Computed values

* orthorhombic Zn2NiSc3 (Cmmm): DFT (PBEsol) frequency of the lowest Γ-point optical mode (negative values denote imaginary frequencies) 25.65 cm⁻¹
* tetragonal Pd3Se4 (I4_1/amd): DFT-LDA N(E) within ~0.4 eV of E_F 0.529 states/eV per atom